Q: What does TASK on r2SCAN geometries give for In2O3 (space group Ia-3) with 6.25% of the In atoms replaced by P (1.9×10²¹ cm⁻³) (r2SCAN cell dimensions of the dopant-free crystal, periodic neutral dopants on 6-coordinate sites with O ligands, local point group 2, spin-orbit effects excluded) (remark: not checked against measurements; the host is distorted throughout the cell; the valence band edge is ill-defined)?
A: The shift on doping of the fourth-lowest level into which the valence band edge splits is -0.179 eV, the spectral weight of the fourth-lowest level into which the valence band edge splits is 9 %, the shift on doping of the fifth-lowest level into which the valence band edge splits is -0.036 eV and the spectral weight of the fifth-lowest level into which the valence band edge splits is 15 %.

Task: estimate the LDA on r2SCAN+rVV10 geometries result for a free-standing (101) film of 12 cation layers cut from polar orthorhombic (Pca21) ZrO2 (polar axis c, with 1 × (OH⁻ added on the positive face and H⁺ added on the negative face) per 37 Å² cell) (remark: not checked against measurements; rough, as the bare film leaves this phase).
Answer: H2O adsorption energy per pair of charges placed on the faces, relative to the clean slab (negative if exothermic) -1.973 eV